formula; case; method; remark; binding energy E_b of the iridium 4f7/2 level with respect to the Fermi energy after calibration to one experimental line [eV]; Ir 4f7/2 binding energy shift relative to the substrate peak [eV]; initial-state contribution to the Ir 4f7/2 core-level shift relative to the substrate peak [eV]; relaxation contribution to the Ir 4f7/2 chemical shift with respect to the substrate peak [eV]
Ir(111) (clean surface); "surface Ir atom (bonded to 9 Ir, and to Cl of the adsorbate; level with the adsorbate-free surface's top heavy atom; one of 3 alike) beside reacted SiMe3Cl (split into C3H9Si (on Ir) and Cl (on Ir)), coverage 0.98 per nm²"; r²SCAN ΔSCF on r²SCAN+rVV10 geometries; "its lab check passed, but had no case like this; other products may be lower"; 60.44; -0.37; -0.36; -0.01